crystalline ZrN (B1) at N-richness level 0.5
functional: our DFT code (PBE, five facets)
average surface energy: 1.37 J m⁻²
average surface stress f: 3.48 N/m

LiBa2Si3 [P6/mmm, no. 191]
functional: DFT (PBE)
net spin moment: 0.00 Bohr magnetons per atom

Ba2CuFeO5 [P4/mmm, no. 123]
functional: r²SCAN+U
volume per atom: 13.7 Å³ per atom

CaB2C2 [I4/mcm, no. 140], H_i
functional: the study of a defect (r²SCAN, against HSE06's band edges)
defect formation energy (DFE) with EF at the center of the band gap, under defect-favoring growth conditions: 1.04 eV

LiGaO2 [I4_1/amd, no. 141]
functional: DD-r²SCANH with spin-orbit coupling
DD-r²SCANH direct–fundamental gap difference Eg,dir − Eg: 0.30 eV

Ru(0001)-supported Pt3Sn with an applied strain of +1% at 150 °C
functional: RPBE energies in a Boltzmann average over cells with 0 to 3 CO
adsorbed CO coverage: 0.00 ML

La2Pt2Cd [P4/mbm, no. 127]
functional: DFT (PBE)
volume per atom: 25.1 Å³ per atom

1T-HfS2 [P-3m1]
functional: r²SCAN+rVV10
exfoliation energy normalised by in-plane area: 17.8 meV Å⁻²

K3VO4 [Pnma, no. 62]
functional: DFT (r2SCAN)
energy relative to the most stable decomposition products: -149 meV atom⁻¹

Pr2Ni3Ge5 [Ibam, no. 72], H_i
functional: DFT (r2SCAN)
remark: 4f moments left out
H–host binding energy for a single guest atom: -0.55 eV
relaxation volume Ω_rel of an interstitial hydrogen atom: 4.6 Å^3
change in the cell's net magnetic moment due to a single hydrogen interstitial: 0.00 μ_B

TlPb2O2Br [P4/nmm, no. 129], (001) surface
functional: r²SCAN+rVV10
E_vac − E_CBM (semilocal DFT): 2.26 eV
IE (semilocal DFT): 3.18 eV

CsTlF2 [P2_1/m, no. 11]
functional: r²SCAN+rVV10
density: 6.62 g/cm3
cohesion energy: 3.61 eV per atom

Mg-doped cubic GaN (10^15 cm⁻³) grown at 750 °C with an anion share of 1
functional: VASP (PBEsol with hybrid band edges)
acceptor ionization energy: 0.127 eV

Rh/Ru(0001) at −0.5% strain, 220 °C
functional: our DFT code (PBE)
εd: -2.13 eV
minimum site-exchange energy with the second layer: 0.34 eV
ΔE_ads(CO): -1.63 eV
ν(C–O) of atop CO: 2027 cm-1
adsorbed CO coverage: 0.73 ML

YPt [Pm-3m, no. 221], (110) surface
functional: DFT (r2SCAN)
work function φ: 3.21 eV

KAsO2 [Pbcm, no. 57]
functional: hybrid DFT (HSE06)
calculated direct gap Eg^dir: 5.16 eV